Relaxed structures from a DFT study of interstitial H in amorphous InGaZnO4 of low density (4.75 g/cm³)

They can include metastable forms and reference structures, such as a clean host or a free molecule. Learned potentials proposed many of the starting structures, and made any amorphous part.

A periodic cell (Ga24HIn24O96Zn24, charge +1), relaxed in r2SCAN:
169
Lattice="13.7357 0 0 0 13.7357 0 0 0 13.7357" pbc="T T T"
In 13.156 0.997 0.04
O 4.685 5.112 0.013
O 9.269 9.617 0.067
Ga 9.802 1.906 0.211
O 13.157 3.249 0.177
Ga 13.171 11.688 0.218
O 7.973 1.333 0.317
Ga 9.417 5.079 0.269
O 6.676 7.498 0.296
O 9.227 12.572 0.408
Ga 6.324 5.727 0.539
Zn 2.754 9.478 0.502
Zn 5.241 8.53 0.802
O 6.471 11.966 0.828
In 1.489 3.608 0.927
O 11.995 12.888 0.939
O 10.287 3.568 0.957
Zn 8.396 8.108 0.956
O 1.073 11.537 1.021
O 2.005 5.661 1.095
In 4.248 1.936 1.173
O 9.294 6.474 1.449
O 1.036 8.837 1.358
In 8.393 10.98 1.475
O 4.019 13.556 1.482
Zn 2.069 13.219 1.605
O 0.611 0.819 1.708
Ga 12.168 3.895 1.656
In 0.246 6.537 1.713
O 11.92 5.736 1.796
O 4.194 9.597 1.922
O 9.939 1.078 2.066
Zn 7.916 0.965 2.304
O 2.759 2.803 2.328
Ga 10.681 13.155 2.256
O 6.38 5.463 2.384
O 0.236 4.274 2.476
O 7.818 9.284 2.474
Zn 5.533 12.432 2.582
Ga 10.475 6.178 2.834
O 5.306 2.741 2.941
O 8.185 2.829 2.875
In 0.927 10.422 2.877
O 9.773 11.695 2.93
O 11.836 2.826 3.126
Ga 6.749 3.843 3.165
O 6.658 0.053 3.319
Ga 9.978 2.833 3.399
Zn 13.72 13.672 3.379
O 1.507 12.451 3.498
Zn 3.632 3.861 3.621
O 12.763 10.126 3.647
O 0.22 7.128 3.666
Ga 4.066 9.717 3.728
O 11.87 13.125 3.75
O 9.782 4.788 3.881
O 10.674 7.6 3.961
Zn 8.725 8.78 4.041
O 4.615 11.463 3.992
In 0.185 3.023 4.075
In 5.821 6.618 4.062
Zn 12.507 8.327 4.083
Zn 5.53 1.194 4.301
O 4.095 5.494 4.422
O 2.278 9.795 4.38
In 11.118 11.139 4.428
O 7.759 7.149 4.544
O 4.525 8.168 4.623
O 3.718 0.675 4.833
O 9.935 1.764 4.93
O 6.885 4.619 4.948
In 3.05 12.506 4.925
O 13.564 1.201 4.964
Ga 8.547 5.546 5.041
Zn 11.587 0.804 5.069
O 2.269 3.137 5.116
Zn 3.062 6.966 5.121
Ga 0.056 6.188 5.225
O 13.278 4.465 5.406
O 9.802 9.647 5.409
H 2.175 3.872 5.746
O 5.373 2.276 5.947
O 12.672 7.463 6.097
Ga 3.438 1.873 6.227
O 1.613 6.479 6.182
In 10.594 7.785 6.219
Zn 2.012 9.893 6.289
O 11.464 11.533 6.385
Ga 6.447 3.602 6.519
O 9.433 6.101 6.543
O 2.625 11.66 6.731
Zn 0.262 0.85 6.817
In 9.6 1.993 6.936
O 8.207 3.488 7.042
O 11.331 0.69 7.09
Zn 12.901 3.912 7.172
O 2.22 0.752 7.288
Zn 10.142 10.479 7.336
O 3.265 3.086 7.633
O 11.015 3.503 7.671
Ga 11.778 12.723 7.744
O 1.522 9.071 7.821
O 13.585 12.948 7.81
In 0.494 7.27 7.895
O 10.123 8.719 8.043
O 5.899 4.44 8.078
O 13.595 2.317 8.173
In 9.509 4.899 8.19
O 13.375 5.39 8.319
In 1.816 12.588 8.413
O 10.358 11.899 8.707
In 3.957 4.498 8.909
O 9.523 1.581 9.042
In 1.873 2.204 8.966
In 11.659 1.898 9.071
O 13.065 8.395 9.325
O 10.781 6.054 9.52
Ga 6.711 3.901 9.736
O 2.068 4.231 9.72
In 11.105 8.14 9.715
Ga 12.342 5.12 9.774
O 1.771 7.157 9.759
O 8.391 4.562 9.887
O 11.787 0.019 10.036
O 1.553 0.368 10.038
In 1.172 9.21 9.961
O 1.801 11.217 9.98
O 6.793 2.104 10.312
Ga 10.29 12.623 10.365
O 11.684 3.482 10.506
Ga 8.556 1.52 10.575
O 5.206 4.556 10.594
Ga 1.447 5.671 10.735
Zn 13.516 0.036 10.807
O 3.573 2.053 10.784
Zn 9.818 4.206 11.195
O 8.845 13.51 11.197
Zn 5.286 1.226 11.281
O 13.409 5.337 11.291
O 11.063 8.361 11.744
O 10.753 11.487 11.771
Ga 2.219 1.255 11.858
O 0.333 1.71 11.92
O 9.009 2.613 12.046
Zn 13.04 3.451 11.972
In 1.835 11.631 12.028
O 5.84 13.3 12.036
O 2.559 5.32 12.14
O 0.957 9.634 12.07
In 4.037 3.778 12.158
O 10.407 5.437 12.52
O 13.675 12.711 12.483
Zn 11.8 6.668 12.569
Ga 10.702 9.87 12.726
O 2.758 13.435 12.65
O 11.193 1.113 13.032
O 3.468 10.806 13.034
Zn 10.746 12.964 13.027
In 7.614 13.219 13.049
O 5.382 2.335 13.117
Zn 7.228 2.87 13.063
O 2.665 2.515 13.317
In 4.57 12.444 13.445
O 13.305 7.171 13.54
O 3.69 7.953 13.495
Ga 0.048 8.905 13.47
O 7.66 4.661 13.595
Ga 3.203 6.264 13.592
O 12.327 10.072 13.729

A periodic cell (Ga24HIn24O96Zn24, charge +1), relaxed in HSE06:
169
Lattice="13.7357 0 0 0 13.7357 0 0 0 13.7357" pbc="T T T"
In 13.162 0.997 0.045
O 4.662 5.117 0.036
O 9.261 9.626 0.057
Ga 9.811 1.893 0.245
O 13.16 3.231 0.194
Ga 13.186 11.692 0.211
O 7.989 1.316 0.324
Ga 9.388 5.062 0.29
O 6.663 7.479 0.306
O 9.215 12.559 0.385
Zn 2.735 9.474 0.495
Ga 6.302 5.717 0.567
Zn 5.209 8.522 0.739
O 6.472 11.962 0.813
In 1.485 3.588 0.94
Zn 8.38 8.113 0.95
O 12.004 12.887 0.925
O 10.287 3.566 0.956
O 1.909 5.654 0.967
O 1.059 11.527 1.057
In 4.258 1.936 1.172
O 1.006 8.838 1.343
O 9.306 6.482 1.442
In 8.404 10.982 1.464
O 4.021 13.563 1.456
Zn 2.072 13.204 1.629
O 0.612 0.802 1.702
Ga 12.167 3.886 1.662
In 0.212 6.547 1.682
O 11.918 5.719 1.817
O 4.169 9.547 1.916
O 9.955 1.059 2.072
Zn 7.94 0.958 2.323
O 2.795 2.825 2.307
Ga 10.71 13.149 2.257
O 6.365 5.453 2.412
O 0.244 4.246 2.486
O 7.831 9.302 2.465
Zn 5.55 12.424 2.572
Ga 10.468 6.18 2.836
O 8.197 2.83 2.885
In 0.917 10.415 2.888
O 9.795 11.688 2.908
O 5.327 2.717 2.952
O 11.815 2.853 3.147
Ga 6.755 3.834 3.182
O 6.683 0.026 3.326
Ga 9.971 2.86 3.442
Zn 0.003 13.676 3.397
O 1.52 12.444 3.52
O 0.186 7.108 3.638
Zn 3.656 3.82 3.659
Ga 4.058 9.692 3.713
O 12.762 10.124 3.662
O 11.881 13.117 3.751
O 9.766 4.806 3.896
O 10.655 7.599 3.96
Zn 8.693 8.781 4.05
O 4.615 11.435 3.97
In 0.15 3.041 4.101
In 5.814 6.6 4.087
Zn 12.489 8.32 4.074
Zn 5.569 1.167 4.323
O 4.106 5.473 4.449
O 2.275 9.791 4.373
In 11.113 11.131 4.418
O 7.734 7.15 4.572
O 4.527 8.154 4.619
O 3.765 0.627 4.868
In 3.074 12.475 4.923
O 13.55 1.218 4.962
O 9.929 1.774 4.953
O 6.901 4.607 4.962
Zn 11.572 0.79 5.066
O 2.291 3.098 5.132
Ga 8.542 5.561 5.064
Zn 3.075 6.943 5.138
Ga 0.049 6.212 5.222
O 13.309 4.483 5.432
O 9.793 9.649 5.402
H 2.203 3.827 5.76
O 5.409 2.255 5.958
O 12.648 7.475 6.081
Ga 3.463 1.827 6.24
O 1.591 6.531 6.178
In 10.582 7.804 6.216
Zn 2.012 9.908 6.295
O 11.397 11.572 6.361
Ga 6.472 3.585 6.53
O 9.439 6.117 6.557
O 2.644 11.666 6.735
Zn 0.241 0.851 6.822
In 9.618 2.007 6.955
O 11.345 0.706 7.094
O 8.23 3.495 7.053
Zn 12.907 3.94 7.199
O 2.197 0.735 7.276
Zn 10.098 10.504 7.33
O 3.333 3.004 7.663
O 11.019 3.513 7.686
Ga 11.768 12.73 7.727
O 1.476 9.098 7.819
O 13.576 12.925 7.791
In 0.483 7.292 7.901
O 10.124 8.738 8.034
O 5.919 4.43 8.081
O 13.596 2.326 8.179
In 9.535 4.917 8.198
O 13.353 5.431 8.329
In 1.803 12.59 8.401
O 10.361 11.92 8.705
In 1.874 2.195 8.944
In 4.003 4.429 8.927
O 9.54 1.578 9.044
In 11.666 1.915 9.083
O 13.05 8.416 9.333
O 10.798 6.068 9.539
O 2.085 4.246 9.623
Ga 6.746 3.897 9.73
O 1.751 7.186 9.745
In 11.098 8.15 9.697
Ga 12.36 5.139 9.807
O 8.416 4.566 9.877
O 11.795 0.047 10.047
O 1.552 0.385 10.017
In 1.154 9.223 9.957
O 1.799 11.223 9.967
O 6.805 2.093 10.28
Ga 10.296 12.651 10.354
O 11.69 3.494 10.515
Ga 8.56 1.518 10.568
O 5.242 4.522 10.601
Ga 1.488 5.664 10.675
Zn 13.527 0.034 10.818
O 3.578 2.07 10.791
Zn 9.828 4.197 11.205
O 8.844 13.514 11.188
Zn 5.295 1.224 11.254
O 13.491 5.281 11.269
O 10.983 8.411 11.711
O 10.756 11.52 11.758
Ga 2.231 1.264 11.86
O 0.347 1.697 11.941
O 8.996 2.61 12.039
Zn 13.078 3.452 11.977
O 2.65 5.333 12.04
In 1.858 11.63 12.004
O 5.852 13.305 12.034
O 0.957 9.641 12.068
In 4.069 3.771 12.173
O 10.349 5.453 12.537
O 13.713 12.699 12.484
Zn 11.634 6.78 12.642
O 2.791 13.43 12.594
Ga 10.678 9.916 12.708
O 3.465 10.823 13.046
Zn 10.743 12.978 13.032
In 7.616 13.218 13.042
O 11.2 1.122 13.055
O 5.387 2.329 13.13
Zn 7.24 2.853 13.079
O 2.668 2.526 13.316
In 4.575 12.454 13.428
Ga 3.182 6.256 13.538
O 3.653 7.949 13.461
Ga 0.024 8.919 13.455
O 7.634 4.64 13.647
O 13.195 7.215 13.551
O 12.315 10.097 13.694

A periodic cell (Ga24HIn24O96Zn24, net moment 1 μB), relaxed in r2SCAN:
169
Lattice="13.7357 0 0 0 13.7357 0 0 0 13.7357" pbc="T T T"
O 12.317 10.063 0.01
In 13.143 1.002 0.055
O 9.269 9.604 0.056
Ga 9.782 1.912 0.188
O 13.157 3.26 0.175
Ga 13.16 11.682 0.229
O 7.951 1.337 0.307
Ga 9.418 5.078 0.266
O 6.676 7.494 0.285
O 9.206 12.564 0.386
Ga 6.308 5.717 0.504
Zn 2.757 9.464 0.515
Zn 5.245 8.52 0.814
O 6.464 11.956 0.834
O 10.286 3.564 0.95
In 1.501 3.651 0.899
O 11.981 12.885 0.942
Zn 8.396 8.096 0.955
O 1.061 11.535 1.032
In 4.238 1.959 1.126
O 2.052 5.687 1.187
O 1.038 8.839 1.372
O 9.288 6.462 1.458
In 8.397 10.976 1.468
O 4.026 13.571 1.488
Zn 2.071 13.228 1.578
O 0.602 0.808 1.715
Ga 12.17 3.89 1.66
In 0.25 6.531 1.734
O 11.916 5.728 1.81
O 4.196 9.58 1.941
O 9.928 1.077 2.054
Zn 7.901 0.968 2.292
O 2.748 2.807 2.306
Ga 10.69 13.17 2.274
O 6.352 5.459 2.352
O 0.238 4.272 2.469
O 7.833 9.28 2.473
Zn 5.53 12.432 2.587
Ga 10.467 6.164 2.845
O 5.301 2.735 2.909
O 8.184 2.826 2.876
In 0.935 10.425 2.892
O 9.778 11.702 2.924
O 11.845 2.807 3.119
Ga 6.741 3.843 3.136
O 6.659 0.048 3.322
Ga 9.983 2.813 3.392
Zn 0.008 13.67 3.395
O 1.526 12.45 3.501
Zn 3.625 3.86 3.602
O 0.202 7.128 3.679
Ga 4.069 9.707 3.749
O 12.764 10.128 3.651
O 11.887 13.126 3.756
O 9.792 4.768 3.894
O 10.668 7.598 3.958
Zn 8.741 8.75 4.035
O 4.614 11.46 4.002
In 0.215 3.024 4.074
In 5.829 6.603 4.06
Zn 12.498 8.331 4.093
Zn 5.514 1.196 4.282
O 4.093 5.491 4.405
O 2.282 9.792 4.398
In 11.119 11.141 4.429
O 7.778 7.12 4.53
O 4.542 8.162 4.649
O 3.709 0.695 4.862
O 9.958 1.729 4.912
O 6.861 4.626 4.909
In 3.057 12.521 4.94
O 13.599 1.204 4.982
Zn 11.63 0.811 5.079
O 2.284 3.153 5.121
Ga 8.547 5.503 5.063
Ga 0.045 6.186 5.236
Zn 3.093 6.941 5.178
O 13.28 4.456 5.41
O 9.806 9.649 5.405
H 2.197 3.896 5.744
O 5.409 2.26 5.934
O 12.663 7.465 6.104
O 1.601 6.473 6.191
In 10.588 7.786 6.227
Ga 3.478 1.908 6.27
Zn 2.035 9.895 6.313
O 11.468 11.542 6.385
Ga 6.47 3.6 6.495
O 9.429 6.111 6.551
O 2.629 11.67 6.746
Zn 0.314 0.884 6.853
In 9.631 2 6.917
O 8.281 3.534 6.883
O 11.356 0.698 7.095
Zn 12.947 3.898 7.187
O 2.266 0.769 7.337
Zn 10.157 10.481 7.34
O 3.327 3.129 7.664
O 11.038 3.513 7.678
Ga 11.796 12.729 7.748
O 1.581 9.046 7.843
O 13.604 12.952 7.801
In 0.514 7.265 7.913
O 5.97 4.438 8.03
O 10.103 8.726 8.05
O 13.637 2.325 8.208
In 9.485 4.882 8.183
O 13.38 5.392 8.337
In 1.829 12.607 8.438
In 3.894 4.864 8.699
O 10.366 11.903 8.704
O 9.521 1.59 9.021
In 1.983 2.238 9.022
In 11.675 1.9 9.065
O 13.05 8.459 9.265
O 10.761 6.051 9.511
Ga 6.629 3.892 9.703
In 11.111 8.133 9.706
O 2.114 4.207 9.825
Ga 12.314 5.102 9.763
O 1.704 7.158 9.819
O 8.36 4.499 9.864
O 11.782 0.016 10.028
In 1.158 9.216 9.973
O 1.807 11.213 9.995
O 1.541 0.352 10.064
O 6.779 2.095 10.313
Ga 10.285 12.626 10.364
O 11.664 3.472 10.509
O 5.121 4.566 10.5
Ga 8.546 1.535 10.553
Zn 13.505 0.031 10.812
O 3.549 1.972 10.794
Ga 1.417 5.643 10.762
Zn 9.78 4.22 11.188
O 8.836 13.518 11.179
Zn 5.283 1.221 11.281
O 13.345 5.356 11.304
O 11.098 8.349 11.738
O 10.741 11.479 11.768
Ga 2.192 1.224 11.88
O 0.307 1.694 11.937
O 9.005 2.608 12.044
Zn 13.02 3.44 11.969
In 3.962 3.793 12.034
In 1.817 11.623 12.047
O 5.818 13.281 12.039
O 0.937 9.632 12.085
O 2.438 5.296 12.242
O 10.396 5.442 12.511
Zn 11.849 6.622 12.528
O 13.649 12.69 12.484
Ga 10.708 9.853 12.72
O 2.708 13.422 12.729
O 11.183 1.107 13.033
Zn 7.202 2.875 13.028
O 3.46 10.797 13.044
Zn 10.74 12.955 13.03
In 7.6 13.221 13.036
O 5.356 2.356 13.069
O 2.65 2.523 13.297
O 3.695 7.946 13.502
Ga 0.041 8.897 13.49
In 4.56 12.436 13.464
O 7.662 4.656 13.584
Ga 3.204 6.256 13.619
O 13.311 7.16 13.563
O 4.682 5.102 13.679

A periodic cell (Ga24HIn24O96Zn24, net moment 1 μB), relaxed in HSE06:
169
Lattice="13.7357 0 0 0 13.7357 0 0 0 13.7357" pbc="T T T"
O 9.276 9.609 0.033
In 13.145 0.999 0.058
Ga 9.788 1.898 0.212
O 13.159 3.243 0.191
Ga 13.177 11.684 0.228
O 7.963 1.322 0.309
Ga 9.411 5.067 0.269
O 6.675 7.478 0.284
O 9.194 12.551 0.359
Ga 6.303 5.709 0.519
Zn 2.755 9.46 0.525
Zn 5.229 8.512 0.764
O 6.466 11.951 0.82
In 1.496 3.618 0.918
O 10.289 3.559 0.941
Zn 8.397 8.098 0.933
O 11.987 12.878 0.93
In 4.249 1.96 1.119
O 1.984 5.668 1.102
O 1.05 11.534 1.073
O 9.303 6.465 1.444
O 1.026 8.851 1.372
In 8.418 10.973 1.446
O 4.027 13.578 1.462
Zn 2.074 13.218 1.607
O 0.598 0.794 1.708
Ga 12.166 3.876 1.667
In 0.227 6.523 1.72
O 11.918 5.707 1.828
O 4.193 9.537 1.947
O 9.938 1.059 2.056
Zn 7.92 0.963 2.307
O 2.783 2.812 2.287
Ga 10.717 13.167 2.274
O 6.345 5.453 2.369
O 0.242 4.237 2.481
O 7.858 9.293 2.45
Zn 5.55 12.42 2.58
Ga 10.462 6.165 2.841
O 5.32 2.718 2.916
O 8.194 2.829 2.879
In 0.928 10.425 2.911
O 9.801 11.696 2.9
O 11.822 2.829 3.142
Ga 6.746 3.838 3.147
O 6.675 0.031 3.327
Ga 9.973 2.839 3.433
Zn 0.024 13.681 3.414
O 1.536 12.45 3.529
Zn 3.642 3.823 3.63
O 0.166 7.109 3.658
Ga 4.065 9.686 3.747
O 12.764 10.128 3.665
O 11.895 13.122 3.757
O 9.775 4.786 3.902
O 10.646 7.597 3.953
Zn 8.716 8.749 4.034
O 4.614 11.44 3.99
In 0.18 3.047 4.111
In 5.818 6.588 4.075
Zn 12.476 8.327 4.086
Zn 5.538 1.177 4.301
O 4.098 5.474 4.416
O 2.283 9.799 4.402
In 11.113 11.136 4.418
O 7.748 7.124 4.549
O 4.542 8.148 4.653
O 3.743 0.661 4.9
O 9.95 1.74 4.934
O 6.873 4.615 4.917
In 3.08 12.499 4.944
O 13.585 1.223 4.985
Zn 11.615 0.802 5.077
O 2.29 3.126 5.126
Ga 8.538 5.521 5.076
Ga 0.028 6.213 5.242
Zn 3.108 6.911 5.212
O 13.288 4.479 5.436
O 9.799 9.651 5.396
H 2.215 3.858 5.754
O 5.435 2.242 5.949
O 12.632 7.482 6.086
O 1.573 6.518 6.191
In 10.569 7.801 6.224
Ga 3.498 1.881 6.29
Zn 2.047 9.915 6.332
O 11.415 11.57 6.362
Ga 6.489 3.587 6.503
O 9.425 6.125 6.56
O 2.643 11.687 6.757
Zn 0.304 0.889 6.863
In 9.642 2.01 6.934
O 8.297 3.534 6.892
O 11.362 0.709 7.099
Zn 12.945 3.922 7.216
O 2.256 0.768 7.343
Zn 10.117 10.502 7.332
O 3.352 3.105 7.67
O 11.032 3.521 7.696
Ga 11.791 12.732 7.726
O 13.598 12.934 7.784
In 0.516 7.28 7.928
O 1.571 9.055 7.852
O 5.985 4.425 8.028
O 10.101 8.742 8.041
O 13.631 2.332 8.211
In 9.491 4.896 8.186
O 13.353 5.429 8.347
In 1.819 12.618 8.437
In 3.909 4.867 8.681
O 10.374 11.921 8.7
O 9.53 1.582 9.02
In 1.989 2.244 9.011
In 11.678 1.908 9.071
O 13.037 8.49 9.25
O 10.765 6.062 9.517
Ga 6.638 3.89 9.696
In 11.11 8.139 9.682
O 2.096 4.212 9.765
Ga 12.314 5.112 9.785
O 1.667 7.181 9.827
O 8.368 4.498 9.853
O 11.786 0.041 10.044
O 1.535 0.374 10.046
In 1.14 9.23 9.971
O 1.802 11.222 9.987
O 6.785 2.089 10.293
Ga 10.292 12.644 10.354
Ga 8.546 1.53 10.545
O 11.67 3.475 10.511
O 5.129 4.547 10.494
Ga 1.43 5.636 10.729
Zn 13.513 0.03 10.826
O 3.547 1.984 10.799
Zn 9.778 4.21 11.191
O 8.833 13.517 11.166
Zn 5.285 1.22 11.26
O 13.373 5.336 11.302
O 11.073 8.371 11.705
O 10.747 11.495 11.752
Ga 2.2 1.231 11.88
O 0.316 1.685 11.959
O 8.998 2.598 12.036
Zn 13.037 3.442 11.975
In 3.987 3.789 12.037
In 1.84 11.617 12.03
O 5.827 13.285 12.038
O 0.941 9.638 12.085
O 2.497 5.304 12.171
O 10.376 5.445 12.514
Zn 11.787 6.67 12.544
O 13.685 12.678 12.487
Ga 10.708 9.873 12.695
O 2.739 13.414 12.674
Zn 7.214 2.863 13.039
Zn 10.74 12.954 13.033
In 7.6 13.22 13.027
O 11.188 1.105 13.055
O 5.361 2.354 13.076
O 3.459 10.811 13.063
O 2.653 2.532 13.296
O 3.669 7.935 13.492
Ga 0.039 8.909 13.49
In 4.566 12.444 13.45
O 7.655 4.643 13.613
Ga 3.192 6.242 13.586
O 13.253 7.191 13.583
O 4.676 5.105 13.691
O 12.319 10.079 13.717

A periodic cell (Ga24HIn24O96Zn24, charge +1), relaxed in r2SCAN:
169
Lattice="13.7357 0 0 0 13.7357 0 0 0 13.7357" pbc="T T T"
O 4.598 4.968 0.03
Ga 9.716 1.852 0.09
O 13.069 3.225 0.078
O 9.185 9.561 0.228
Ga 13.126 11.659 0.175
O 7.909 1.213 0.256
Ga 9.241 5.043 0.303
O 9.137 12.427 0.297
O 6.55 7.421 0.433
Zn 2.629 9.373 0.383
Ga 6.181 5.65 0.607
O 10.183 3.512 0.811
Zn 5.074 8.438 0.838
O 6.411 11.856 0.784
O 11.973 12.895 0.87
In 1.356 3.351 1.01
O 1.806 5.465 0.986
O 1.028 11.52 0.969
In 4.233 1.846 1.11
Zn 8.269 8.064 1.083
O 0.935 8.802 1.31
Zn 2.03 13.213 1.443
Ga 11.997 3.847 1.491
O 4.02 13.483 1.456
O 0.628 0.913 1.551
O 9.04 6.346 1.579
In 0.077 6.389 1.623
In 8.322 10.971 1.569
O 11.697 5.663 1.705
O 4.033 9.585 1.88
O 9.898 1.028 1.993
Zn 7.899 0.841 2.21
Ga 10.748 13.182 2.243
O 2.78 2.725 2.37
O 0.061 4.18 2.438
O 6.084 5.33 2.462
Zn 5.49 12.306 2.538
O 7.727 9.275 2.597
In 0.941 10.429 2.827
O 5.346 2.573 2.931
O 8.152 2.716 2.869
Ga 10.333 6.09 2.881
O 9.799 11.744 2.896
O 11.671 2.793 2.999
Ga 6.742 3.75 3.168
O 6.719 13.595 3.243
Zn 0.105 0.137 3.352
Ga 9.893 2.699 3.448
Zn 3.78 3.803 3.428
O 1.531 12.523 3.409
O 13.626 7.008 3.517
O 12.754 10.16 3.543
O 12.011 13.144 3.64
Ga 4.02 9.618 3.698
O 10.506 7.622 3.857
Zn 12.338 8.359 3.896
O 9.792 4.667 3.99
O 4.628 11.357 3.988
Zn 8.75 8.668 4.055
In 13.333 3.235 4.178
In 5.997 6.535 4.158
Zn 5.654 0.992 4.285
O 2.271 9.878 4.393
In 11.165 11.162 4.364
O 4.591 7.998 4.454
O 4.106 5.095 4.737
O 7.892 6.982 4.712
O 3.835 0.615 4.949
O 6.839 4.526 4.917
In 3.047 12.437 4.862
O 13.588 1.344 4.966
O 10.005 1.617 4.963
Zn 11.51 0.405 5.2
Ga 8.65 5.313 5.323
Ga 13.719 6.466 5.279
O 9.841 9.754 5.381
Zn 3.431 6.843 5.527
H 3.996 4.503 5.571
O 13.421 4.664 5.598
O 1.597 7.092 5.794
O 12.547 7.777 5.863
O 5.904 1.812 6.092
In 10.573 7.9 6.247
O 11.199 12.112 6.202
Zn 1.857 9.845 6.312
Ga 3.975 1.664 6.466
Ga 6.69 3.399 6.456
O 3.647 3.435 6.739
O 8.53 3.747 6.663
O 9.566 6.185 6.686
O 2.508 11.657 6.684
Zn 0.021 1.036 6.87
In 9.839 2.163 6.928
O 11.578 0.886 7.186
Zn 10.07 10.725 7.158
O 3.729 6.458 7.439
Zn 13.178 4.134 7.455
O 2.826 0.829 7.682
O 11.237 3.624 7.74
O 13.672 12.995 7.676
In 1.746 7.008 7.879
O 1.409 9.063 7.923
Ga 11.839 12.861 7.858
O 6.181 4.207 7.99
O 10.171 8.997 8.009
O 13.729 5.82 8.154
O 0.049 2.408 8.283
In 9.783 5.016 8.348
In 4.167 4.71 8.394
In 1.871 12.603 8.42
O 10.439 11.891 8.685
O 9.566 1.662 8.973
In 2.053 2.158 9.097
In 11.737 2.047 9.204
O 2.341 4.218 9.373
O 10.974 6.281 9.531
Ga 6.772 3.853 9.723
Ga 12.829 6.263 9.674
In 10.888 8.407 9.772
O 8.493 4.476 9.859
O 12.938 8.119 9.927
O 11.827 13.712 9.89
O 1.935 7.18 9.977
In 1.05 9.141 10.009
O 1.656 11.177 9.961
O 1.554 0.274 10.06
O 6.799 2.038 10.276
Ga 10.292 12.625 10.338
O 5.187 4.489 10.39
Ga 8.58 1.527 10.505
Ga 1.675 5.486 10.594
Zn 13.52 0.012 10.768
O 3.532 1.943 10.809
O 11.544 3.323 10.756
O 13.624 5.231 10.998
O 8.828 13.502 11.095
Zn 5.302 1.127 11.213
Zn 9.888 4.152 11.261
O 10.689 11.46 11.732
O 10.668 8.443 11.78
O 0.349 1.705 11.87
Zn 13.074 3.549 11.852
Ga 2.199 1.194 11.956
O 8.922 2.574 12.043
In 4.124 3.706 12.03
In 1.773 11.586 11.995
O 5.769 13.176 11.976
O 2.59 5.101 12.082
O 0.881 9.605 12.114
O 13.607 12.686 12.435
O 10.081 5.57 12.525
Zn 11.405 6.841 12.678
Ga 10.528 9.934 12.816
O 2.671 13.354 12.76
O 11.107 1.04 12.937
O 3.419 10.701 12.946
O 5.353 2.227 13.035
Zn 7.174 2.785 13.026
Zn 10.679 12.914 13.02
In 7.556 13.11 12.958
O 2.674 2.437 13.364
In 4.532 12.313 13.431
O 13.05 7.152 13.493
O 3.559 7.773 13.541
Ga 13.644 8.859 13.466
Ga 3.082 6.072 13.578
In 13.071 0.987 13.655
O 7.495 4.537 13.726
O 12.216 10.074 13.712
